Calculated properties

K3OBr (100) in P4/mbm, 18.2 Å thick
functional: DFT-HSE06
mean distance to the nearest neighbour: 2.729 Å
distance between the film's outermost nuclei: 17.25 Å
shortest distance between two atoms: 2.384 Å

Sc6Se2S3 in C2/m, (010) surface, 5.5 Å film
functional: DFT-r2SCAN
mean distance to the nearest neighbour: 2.583 Å
distance between the film's outermost nuclei: 4.003 Å
shortest distance between two atoms: 2.509 Å

RbCuO2 in C2/c, (100) surface, 6.4 Å film
functional: DFT-r2SCAN
mean distance to the nearest neighbour: 2.075 Å
distance between the film's outermost nuclei: 4.484 Å
shortest distance between two atoms: 1.818 Å

intermetallic VAu3 (101) in P4/nmm, 9.1 Å thick
functional: DFT-r2SCAN
mean distance to the nearest neighbour: 2.636 Å
distance between the film's outermost nuclei: 8.891 Å
shortest distance between two atoms: 2.208 Å

ScSbSe3 in R3m, sheet, 1-layer slab
functional: r2SCAN+D3(BJ)
mean distance to the nearest neighbour: 2.721 Å
height between the outermost atoms: 6.535 Å
lattice constant a: 3.944 Å

magnesium metagermanate ilmenite (10-11), 4.1 Å thick
functional: DFT-HSE06
mean distance to the nearest neighbour: 1.885 Å
distance between the film's outermost nuclei: 2.801 Å
shortest distance between two atoms: 1.845 Å

Cu5Ge in Cmmm, (100) surface, 5.5 Å film
functional: DFT-r2SCAN
mean distance to the nearest neighbour: 2.494 Å
distance between the film's outermost nuclei: 3.928 Å
shortest distance between two atoms: 2.477 Å

ordered Mg0.5Cd0.5Te (110) in Pmc2_1, 4.0 Å thick
functional: DFT-HSE06
mean distance to the nearest neighbour: 2.737 Å
distance between the film's outermost nuclei: 2.086 Å
shortest distance between two atoms: 2.722 Å

VMoC (vanadium molybdenum carbide) in P3m1, (11-20)-oriented surface, 7.4 Å thick
functional: DFT-r2SCAN
mean distance to the nearest neighbour: 2.008 Å
distance between the film's outermost nuclei: 6.068 Å
shortest distance between two atoms: 1.936 Å

Y3RhGa3Si2 in P-62m, (10-10) surface, 11.8 Å film
functional: DFT-r2SCAN
mean distance to the nearest neighbour: 2.685 Å
distance between the film's outermost nuclei: 10.62 Å
shortest distance between two atoms: 2.590 Å

intermetallic Sc2RhZn (110) in Fm-3m, 9.2 Å thick
functional: DFT-r2SCAN
mean distance to the nearest neighbour: 2.700 Å
distance between the film's outermost nuclei: 7.035 Å
shortest distance between two atoms: 2.586 Å

Ni4AgAl5 in P4/mmm, (110) surface, 6.1 Å film
functional: DFT-r2SCAN
mean distance to the nearest neighbour: 2.466 Å
distance between the film's outermost nuclei: 4.301 Å
shortest distance between two atoms: 2.355 Å

intermetallic MgZnBi in C2/m, sheet, 1-layer slab
functional: rVV10
mean distance to the nearest neighbour: 2.778 Å
height between the outermost atoms: 4.586 Å
lattice constant a: 4.883 Å

Nb2V2C3 (niobium vanadium carbide) in C2/m, (110)-oriented surface, 8.7 Å thick
functional: DFT-r2SCAN
mean distance to the nearest neighbour: 2.027 Å
distance between the film's outermost nuclei: 7.792 Å
shortest distance between two atoms: 1.957 Å

Mg3PtAu2 in P4/mmm, (110) surface, 11.2 Å film
functional: DFT-r2SCAN
mean distance to the nearest neighbour: 2.732 Å
distance between the film's outermost nuclei: 9.181 Å
shortest distance between two atoms: 2.603 Å

SrMgAg in Pnma, (100) surface, 7.7 Å film
functional: DFT-r2SCAN
mean distance to the nearest neighbour: 2.917 Å
distance between the film's outermost nuclei: 6.632 Å
shortest distance between two atoms: 2.696 Å

Ca2Ga3Al in Cm, (010) surface, 6.7 Å film
functional: DFT-r2SCAN
mean distance to the nearest neighbour: 2.790 Å
distance between the film's outermost nuclei: 5.012 Å
shortest distance between two atoms: 2.597 Å

intermetallic Ca2MgRh3 (10-10) in P6_3/mmc, 9.5 Å thick
functional: DFT-r2SCAN
mean distance to the nearest neighbour: 2.725 Å
distance between the film's outermost nuclei: 8.131 Å
shortest distance between two atoms: 2.575 Å

InAlS2Se in Cmc2_1, sheet, 2-layer-thick film
functional: HSE06+D3
mean distance to the nearest neighbour: 2.331 Å
height between the outermost atoms: 17.37 Å
mean spacing of the layers: 9.981 Å

BaCuAs (barium copper arsenide) in P2_13, (001)-oriented surface, 6.6 Å thick
functional: DFT-HSE06
mean distance to the nearest neighbour: 2.591 Å
distance between the film's outermost nuclei: 5.174 Å
shortest distance between two atoms: 2.286 Å

BaSeS in Cmcm, sheet, 1-layer slab
functional: HSE06+D3
mean distance to the nearest neighbour: 2.565 Å
height between the outermost atoms: 6.987 Å
lattice constant a: 4.352 Å

NaAg2Cl3 (sodium silver chloride) in I4/mmm, (100)-oriented surface, 9.7 Å thick
functional: DFT-HSE06
mean distance to the nearest neighbour: 2.724 Å
distance between the film's outermost nuclei: 8.021 Å
shortest distance between two atoms: 2.648 Å

Ti2V2C3N (11-20) in R-3m, 5.9 Å thick
functional: DFT-r2SCAN
mean distance to the nearest neighbour: 1.982 Å
distance between the film's outermost nuclei: 4.514 Å
shortest distance between two atoms: 1.910 Å

YNiO3 in Pnma, (001) surface, 5.1 Å film
functional: DFT-r2SCAN
mean distance to the nearest neighbour: 1.938 Å
distance between the film's outermost nuclei: 4.211 Å
shortest distance between two atoms: 1.841 Å

intermetallic Au2PdSn (100) in I-4m2, 8.2 Å thick
functional: DFT-r2SCAN
mean distance to the nearest neighbour: 2.819 Å
distance between the film's outermost nuclei: 6.418 Å
shortest distance between two atoms: 2.739 Å

HfTiS2Se2 in Pm, sheet, 1-layer slab
functional: r2SCAN+D3(BJ)
mean distance to the nearest neighbour: 2.496 Å
height between the outermost atoms: 3.131 Å
lattice constant a: 3.591 Å
lattice constant b: 6.211 Å

intermetallic Ca4PtAu (101) in P4/mmm, 16.2 Å thick
functional: DFT-r2SCAN
mean distance to the nearest neighbour: 3.002 Å
distance between the film's outermost nuclei: 14.48 Å
shortest distance between two atoms: 2.940 Å

Ag4Cu in C2/m, (100) surface, 9.4 Å film
functional: DFT-r2SCAN
mean distance to the nearest neighbour: 2.691 Å
distance between the film's outermost nuclei: 8.538 Å
shortest distance between two atoms: 2.474 Å

Fe2Ga2S5 (iron gallium sulfide) in P-3m1, sheet, 2-layer-thick film
functional: r2SCAN+rVV10
remark: not the ground state
mean distance to the nearest neighbour: 2.321 Å
height between the outermost atoms: 26.94 Å
mean spacing of the layers: 15.06 Å

CoNi4Si10 (cobalt nickel silicide) in I4/m, (101)-oriented surface, 9.1 Å thick
functional: DFT-r2SCAN
mean distance to the nearest neighbour: 2.273 Å
distance between the film's outermost nuclei: 8.426 Å
shortest distance between two atoms: 2.205 Å

Ti2VSe6 in C2/m, sheet, 2 layers
functional: rVV10
mean distance to the nearest neighbour: 2.556 Å
height between the outermost atoms: 9.475 Å
mean spacing of the layers: 6.326 Å

LaCoN3 (lanthanum cobalt nitride) in P-1, (100)-oriented surface, 16.2 Å thick
functional: DFT-HSE06
mean distance to the nearest neighbour: 1.649 Å
distance between the film's outermost nuclei: 15.30 Å
shortest distance between two atoms: 1.145 Å